Calculated properties

With r²SCAN + spin-orbit coupling, we obtain for electron transport in Ga2O5Ti [#15] a highest power factor over relaxation time (300 K) of 12 ×10¹⁰ W/(m K² s), a highest power factor over relaxation time (600 K) of 21 ×10¹⁰ W/(m K² s) and a highest power factor over relaxation time (900 K) of 27 ×10¹⁰ W/(m K² s). With HSE06 + spin-orbit coupling, we obtain for hole-type charge carriers in tritin tetroxide [#135] a highest power factor over relaxation time (300 K) of 14 ×10¹⁰ W/(m K² s), a highest power factor over relaxation time (600 K) of 30 ×10¹⁰ W/(m K² s) and a highest power factor over relaxation time (900 K) of 39 ×10¹⁰ W/(m K² s). With r²SCAN + spin-orbit coupling, we obtain for holes in Ca3ZnO4 [Cmmm] a highest power factor over relaxation time (300 K) of 25 ×10¹⁰ W/(m K² s), a highest power factor over relaxation time (600 K) of 53 ×10¹⁰ W/(m K² s) and a highest power factor over relaxation time (900 K) of 61 ×10¹⁰ W/(m K² s). Calculations on electron transport in InO6RhSr3 [#167] with HSE06 + spin-orbit coupling yield a highest power factor over relaxation time (300 K) of 2.7 ×10¹⁰ W/(m K² s), a highest power factor over relaxation time (600 K) of 7.2 ×10¹⁰ W/(m K² s) and a highest power factor over relaxation time (900 K) of 13 ×10¹⁰ W/(m K² s). With HSE06 + spin-orbit coupling, we obtain for electron transport in BBa3N3 [#123] a highest power factor over relaxation time (300 K) of 7.2 ×10¹⁰ W/(m K² s), a highest power factor over relaxation time (600 K) of 24 ×10¹⁰ W/(m K² s) and a highest power factor over relaxation time (900 K) of 48 ×10¹⁰ W/(m K² s). Calculations on electron transport in HgMg3S4 [#31] with HSE06 + spin-orbit coupling yield a highest power factor over relaxation time (300 K) of 2.1 ×10¹⁰ W/(m K² s), a highest power factor over relaxation time (600 K) of 5.8 ×10¹⁰ W/(m K² s) and a highest power factor over relaxation time (900 K) of 10 ×10¹⁰ W/(m K² s). With HSE06 + spin-orbit coupling, we obtain for hole-type charge carriers in indium oxychloride [#59] a highest power factor over relaxation time (300 K) of 33 ×10¹⁰ W/(m K² s), a highest power factor over relaxation time (600 K) of 55 ×10¹⁰ W/(m K² s) and a highest power factor over relaxation time (900 K) of 64 ×10¹⁰ W/(m K² s). Calculations on electron transport in CuIrS4Si [#74] with HSE06 + spin-orbit coupling yield a highest power factor over relaxation time (with a coefficient of at least 100 microvolt per K, 300 K) of 2.8 ×10¹⁰ W/(m K² s) and a highest power factor over relaxation time (with a coefficient of at least 100 microvolt per K, 600 K) of 10 ×10¹⁰ W/(m K² s).